Task: estimate the GGA-PBEsol result for the band of the bend of OH bonded to Ga (one mode per cell) at the reacting site before the step O-H* + O-SiMe2(NMe2)* → (O)2SiMe2* + HNMe2 (earlier: SiMe2(NMe2)2 binds at O-H and loses NMe2 as HNMe2) on amorphous InGaZnO4 with 6.9 OH per nm² (1.2 nm² cell) (remark: not checked against measurements; one small patch, and a learned potential made the glass; rough, from few k-points).
Answer: infrared intensity (per cell, summed over both in-plane directions) 54 km/mol